{"compound": "near-interface H interstitial in the o-Hf0.5Zr0.5O2(100)/a-SiO2 stack", "system": "4.0 Å into the orthorhombic Hf0.5Zr0.5O2 from interface 2, bonded to 1 O at charge +1, bonded to 2 Hf + 1 Zr at charge -1", "method": "HSE06", "remark": "one site in one model; this method missed its lab check", "ε(+1/-1) − E_VBM (orthorhombic Hf0.5Zr0.5O2) [eV]": 3.95, "transition level below conduction band of orthorhombic Hf0.5Zr0.5O2 (+1/-1) [eV]": 1.61, "(+1/-1) charge transition level above the VBM of amorphous SiO2 [eV]": 4.35, "separation between the amorphous SiO2 conduction-band edge and the +1/-1 trap level, EC − Et [eV]": 3.12}